Computed values

Formula	Space group	System	Theory	Remark	E_vac − EF [eV]	observed
MoCoNi₂	I4/mmm, tetragonal	(100) face, thickness t = 7.0 Å	DFT (PBEsol)	-	4.88	-
Ta	Im3̄m, cubic	(311) face, thickness t = 3.5 Å	vdW-DF2	-	4.33	Ta (Im-3m): work function = 4.19 eV (thermionic emitter)
Y₃Sb₂Se	P3̄m1, trigonal	(112̄0) face, thickness t = 6.4 Å	hybrid DFT (HSE06)	-	3.51	-
PdAu3Al	C2/m	(110) surface, 11.4 Å film	DFT (r2SCAN)	-	4.76	-
Hf₂GaC	R3̄m, rhombohedral	(112̄0) face, thickness t = 4.9 Å	DFT (r2SCAN)	-	3.52	-
Nb₄W₃	-	(0001) slab, ~13 Å thick ({111} of the parent cubic lattice), outermost W replaced by Cr	mBEEF	-	4.18	-
Hf₃NbAl₂C₂	P3m1, trigonal	(112̄0) face, thickness t = 4.8 Å	DFT (r2SCAN)	-	3.68	-
SrAu2Ag2	I4/mmm	(100) surface, 8.3 Å film	hybrid DFT (HSE06)	-	3.36	-
RhZn₂Ga	P6₃/mmc, hexagonal	(0001) face, thickness t = 4.0 Å	HSE12s	doubtful	3.88	-
TaPt₅	C2/m, monoclinic	(010) face, thickness t = 7.8 Å	DFT (r2SCAN)	-	5.22	-
PdCu₄Zn₅	P4/mmm, tetragonal	(110) face, thickness t = 6.3 Å	DFT (PBEsol)	doubtful: the cells may differ in a second way, such as a distortion that only some of them made, so their differences needn't come from the stated change	4.75	-
NbPtS₂Se₂	Pm, monoclinic	2D form, 2-layer-thick film	rVV10	doubtful	5.27	-
NbNiAs	Pnma, orthorhombic	(001) face, thickness t = 7.2 Å	SG4	-	3.80	-
Zr₄CoGa	P4/mcc, tetragonal	(101) face, thickness t = 8.3 Å	DFT (PBEsol)	-	3.72	-
WCo4Al	P-3m1	(10-10) surface, 12.0 Å film	WC	doubtful	4.31	-
RhNi₂Te₆	P3̄1m, trigonal	(112̄0) face, thickness t = 13.4 Å	DFT (r2SCAN)	-	4.99	-
V₈Ni	I4/mmm, tetragonal	(100) face, thickness t = 8.7 Å	hybrid DFT (HSE06)	doubtful: the cells may be in different spin or electronic states, so their differences needn't come from the stated change	3.72	-
Ca₅Mg	P4/mmm, tetragonal	(110) face, thickness t = 8.4 Å	DFT (PBEsol)	-	2.86	-
InGeTe	R-3m	sheet, 2 layers	PBEsol+D3(BJ)	doubtful	4.78	-
MgPtPd4	Cmmm	(010) surface, 17.4 Å film	DFT (PBEsol)	-	5.06	-
Hf₂TiNbN₄	R3m, rhombohedral	(112̄0) face, thickness t = 7.8 Å	HISS	-	3.28	-
NiSbAs	Pmn2₁, orthorhombic	(100) face, thickness t = 9.3 Å	hybrid DFT (HSE06)	-	4.81	-
Pt₂PdGe₄	R3̄m, rhombohedral	(112̄0) face, thickness t = 9.9 Å	DFT (r2SCAN)	-	4.75	-
Mg₄Au₃Ga	P4/mmm, tetragonal	(110) face, thickness t = 11.6 Å	r2SCAN+SOC	-	4.08	-
Sc3Zr2N4	R-3m	(10-11) surface, 8.3 Å film	DFT (PBEsol)	-	3.68	-
Nb₆MoCr	I4/mmm, tetragonal	(100) face, thickness t = 9.0 Å	hybrid DFT (HSE06)	doubtful: the cells may be in different spin or electronic states, so their differences needn't come from the stated change	4.54	-
Y₂HfN₃	I4/mmm, tetragonal	(001) face, thickness t = 14.1 Å	r2SCAN+SOC	-	2.22	-
Ru₂AlSi	P4/mmm, tetragonal	(110) face, thickness t = 6.2 Å	DFT (PBEsol)	-	4.84	-
BaPdP	P6̄m2, hexagonal	(112̄0) face, thickness t = 6.2 Å	r2SCAN+SOC	-	2.84	-
Zr₂TiRuN₄	P2₁/m, monoclinic	(010) face, thickness t = 8.0 Å	DFT (r2SCAN)	-	3.28	-
AgIn	P2₁/m, monoclinic	(100) face, thickness t = 13.0 Å	MS-PBEl	-	3.90	-
Ga4NAs2Sb	I-42m	(100) surface, 13.8 Å film	DFT (r2SCAN)	-	4.90	-